Calculated properties

compound & space group & case & theory & remark & result \\
\hline
free-standing ZrO2 slab (parent phase: tetragonal P42/nmc, orientation: (101), cation layers: 6) & - & indexed on a 3.6 × 3.6 × 5.2 Å cell, bare, doped with 1 Al for Zr and 1 F for O per 45 Å² cell, dopants in the middle layers & one-shot HSE06 on r2SCAN+rVV10 orbitals and geometries & not checked against measurements & E_sol(Al) per Al, corundum and HF absorbed, monoclinic ZrO2 and H2O expelled 0.227 eV per Al \\
luzonite Ga0.75Al0.25As & P-43m & Be incorporated on the Al sublattice (BeAl), an ordered alloy & HSE06 & not checked against measurements & maximum stable charge state, q_max 0.00 e; lower limit of the stable charge states -1 e \\
the gas-phase ligand exchange NbH3Cp2 + AlCl3 → NbH2Cp2Cl + AlHCl2 & - & - & ωB97M-V//ωB97X-D3(BJ) & not checked against measurements & molar reaction enthalpy Δ_rH at T = 298 K 66.3 kJ mol⁻¹; ΔG_rxn (100 °C, 1 bar) 62.3 kJ mol⁻¹; ΔG_rxn (200 °C, 1 bar) 61.3 kJ mol⁻¹; ΔG_rxn (300 °C, 1 bar) 60.3 kJ mol⁻¹; ΔG_rxn (400 °C, 1 bar) 59.2 kJ mol⁻¹ \\
post-reaction complex of the ligand exchange InCl3 + Ga(CH3)3 → In(CH3)Cl2 + Ga(CH3)2Cl in the gas phase & - & singlet & ωB97X-D3(BJ) & - & r_In–Cl (bond cleaved in the reaction) 2.50 Å; Mayer bond order of the reaction's scissile In–Cl bond 0.53; r_Ga–C (bond cleaved in the reaction) 4.45 Å; Mayer bond order of the reaction's scissile Ga–C bond 0.00; In–C distance (bond formed in the reaction) 2.12 Å; Mayer bond order of the In–C bond formed in the reaction 1.09 \\
SiO2(101) (α-cristobalite, 4.9 single silanols/nm²) & - & band of the rock of CH3 bonded to O (6 modes per cell) at the reacting site after the step Hf-O-H* + Ti(OMe)4 → Hf-O-Ti(OMe)3* + MeOH (earlier: HfCl4 binds at O-H and loses Cl as HCl, then H2O replaces the grafted group's Cl with OH, releasing HCl (three times)), 1.6 nm² cell & r2SCAN+rVV10 & not checked against measurements; the product may have lower forms & out-of-plane IR intensity per cell 24 km/mol \\
3C-GaP & - & O incorporated on the P sublattice neighboring N incorporated on the P sublattice (OP–NP), charge 0, spin 1/2, about Cs symmetry, nucleus: P with 4 Ga at 2.35 to 2.38 Å, 5.51 Å from the atom with the most spin & DD-PBE0 on HSE06 geometries & - & net unpaired spin inside the atomic Voronoi polyhedron 0.014 electrons \\
aqueous cleavage of the Si-Ge bond of Si(OH)2-Ge on an edge of a ten-atom cage cut from silicon and capped with H, as on a (100) face, with Si elsewhere (a cluster model of SiGe) by water & - & 3 further explicit waters, in pure water, associative path & PBE0-D3(BJ)/SMD//B3LYP-D4 & this method missed its lab check & product-complex free energy at 25 °C, referenced to the free reactants -37.7 kJ mol⁻¹ \\
[TiF(OH)(H2O)4]²⁺ + e⁻ ⇌ [TiF(OH)(H2O)4]⁺ couple (aq) & - & - & PBE0-D3(BJ)/SMD//B3LYP-D4 with no outer waters and a literature proton hydration energy & the same calculation in ωB97M-V/SMD missed its lab check; the method's mean absolute error on like measurements is 0.38 V & E°_red (vs. SHE) 0.39 V \\
ZB InP & - & O incorporated on the P sublattice neighboring O incorporated on the P sublattice (OP–OP), charge +1, spin 1/2, about Cs symmetry, nucleus: P with 4 In at 2.56 to 2.63 Å, 4.46 Å from the atom with the most spin, mean of 2 alike & DD-PBE0 on HSE06 geometries & this charge is never the stable one & net unpaired spin inside the atomic Voronoi polyhedron 0.019 electrons \\
amorphous HfO2 on amorphous In3GaZn2O8 & - & Zn atom (bonded to 3 O at 1.82 to 1.93 Å; 3.4 Å from the defect's centre; 1.6 Å into the amorphous In3GaZn2O8 from the interface) at an O vacancy with 2 Al in place of 2 Hf beside it (charge 0; 1.1 Å into the amorphous HfO2 from the interface) in a stack & HSE06 ΔSCF & atoms' shifts narrowly missed their lab check; one small model of the interface; includes a wider rearrangement of the stack; atoms move off their sites & Zn 2p core-level shift with respect to the mean binding energy in the interior of a-In3GaZn2O8 without the defect 0.80 eV \\
amorphous InGaO_x (In/Ga = 2/1) & - & In atom (bonded to 7 O; 3.90 Å from the defect) at an O vacancy (charge 0; the missing O was bonded to 4 In; nearest metals In at 1.8 Å, In at 1.9 Å, In at 2.4 Å, In at 2.5 Å and Ga at 3.5 Å) & LAK on r2SCAN geometries & such values missed their lab check, which had only other elements; a learned potential made the glass & ¹¹⁵In NQCC (C_Q) -243 MHz \\
IrSi & Pnma & free-standing 1.26 nm thick (001) film, 16 atomic layers, both faces Si-terminated and cut 0.89 Å above the next Ir layer, 300 K, current along [100] & r²SCAN & not checked against measurements & conductance per unit width in the ballistic limit 2.82 G₀/nm; G_ballistic/A 0.174 ×10¹⁵ S/m²; ballistic conductance per unit area relative to bulk 0.923; fraction of bulk conductivity at the same constant scattering time 0.666 \\